First-principles data

## Sr3MgAu3 in C2/m
r2SCAN results
ħω_p: 2.75 eV
root-mean-square Fermi velocity: 4.10 ×10⁵ m/s
electrical resistivity times electron MFP: 29.6 ×10⁻¹⁶ Ω m²
lowest Drude plasma frequency: 2.42 eV
plasma frequency along the direction where it is highest: 3.21 eV
figure of merit ρλ along the optimal transport axis: 22.1 ×10⁻¹⁶ Ω m²

## Rh3Fe2Cr in Cmmm
r2SCAN results
ħω_p: 2.68 eV
root-mean-square Fermi velocity: 2.25 ×10⁵ m/s
electrical resistivity times electron MFP: 18.4 ×10⁻¹⁶ Ω m²
lowest Drude plasma frequency: 2.51 eV
plasma frequency along the direction where it is highest: 2.86 eV
figure of merit ρλ along the optimal transport axis: 16.5 ×10⁻¹⁶ Ω m²

## ZnCu10 in C2/m
r2SCAN results
ħω_p: 8.57 eV
root-mean-square Fermi velocity: 10.7 ×10⁵ m/s
electrical resistivity times electron MFP: 7.38 ×10⁻¹⁶ Ω m²
lowest Drude plasma frequency: 8.42 eV
plasma frequency along the direction where it is highest: 8.68 eV
figure of merit ρλ along the optimal transport axis: 7.21 ×10⁻¹⁶ Ω m²

## VCr2Pd9 in P4/mmm
r2SCAN results
ħω_p: 3.10 eV
root-mean-square Fermi velocity: 2.31 ×10⁵ m/s
electrical resistivity times electron MFP: 13.3 ×10⁻¹⁶ Ω m²
lowest Drude plasma frequency: 2.06 eV
plasma frequency along the direction where it is highest: 3.51 eV
figure of merit ρλ along the optimal transport axis: 10.8 ×10⁻¹⁶ Ω m²

## SnRh6Mg5 in Cmmm
r2SCAN results
ħω_p: 5.45 eV
root-mean-square Fermi velocity: 6.85 ×10⁵ m/s
electrical resistivity times electron MFP: 11.7 ×10⁻¹⁶ Ω m²
lowest Drude plasma frequency: 5.25 eV
plasma frequency along the direction where it is highest: 5.74 eV
figure of merit ρλ along the optimal transport axis: 10.7 ×10⁻¹⁶ Ω m²

## SnPt2La in P63/mmc
r2SCAN results
ħω_p: 5.26 eV
root-mean-square Fermi velocity: 6.92 ×10⁵ m/s
electrical resistivity times electron MFP: 13.0 ×10⁻¹⁶ Ω m²
lowest Drude plasma frequency: 4.37 eV
plasma frequency along the direction where it is highest: 5.64 eV
figure of merit ρλ along the optimal transport axis: 11.6 ×10⁻¹⁶ Ω m²

## Y2Zr3Ir2 in C2/m
r2SCAN results
ħω_p: 3.05 eV
root-mean-square Fermi velocity: 2.98 ×10⁵ m/s
electrical resistivity times electron MFP: 16.8 ×10⁻¹⁶ Ω m²
lowest Drude plasma frequency: 2.41 eV
plasma frequency along the direction where it is highest: 3.43 eV
figure of merit ρλ along the optimal transport axis: 13.2 ×10⁻¹⁶ Ω m²

## Y5CaN6 in C2/m
r2SCAN results
ħω_p: 2.83 eV
root-mean-square Fermi velocity: 2.83 ×10⁵ m/s
electrical resistivity times electron MFP: 19.7 ×10⁻¹⁶ Ω m²
lowest Drude plasma frequency: 2.74 eV
plasma frequency along the direction where it is highest: 2.94 eV
figure of merit ρλ along the optimal transport axis: 18.0 ×10⁻¹⁶ Ω m²